| crystal | system | method | remark | Zn 1s binding energy shift without final-state effects, relative to the Zn average in the defect-free film [eV] | initial-state Zn 1s core-level shift (CLS) from the same atom's binding energy in the pristine structure [eV] |
|---|---|---|---|---|---|
| non-crystalline InGaZnO$_4$ | Zn atom (bonded to 5 O; 3.04 Å from the defect) at interstitial H (charge -1; as H on metal; nearest metals Ga at 1.6 Å, Zn at 1.7 Å, In at 2.9 Å, Zn at 3.0 Å and Zn at 3.5 Å) | r²SCAN | not checked against measurements; a learned potential made the glass; usually not the lowest form at this charge; includes a lasting rearrangement of the glass; without the cell's charged background, about 0.2 eV higher per unit of positive charge; with the core hole its sign may differ | -0.36 | -0.44 |